| compound | symmetry | case | method | remark | substitution energy E_sub [eV] |
|---|---|---|---|---|---|
| Nb3Co8Pt | P3m1 | Hf substituting for Nb (next to 12 Co, 1 Nb and 3 Pt), 1 in 9 | SOGGA11 | not the ground state; doubtful: it includes the strain energy of another functional's geometry | -0.75 |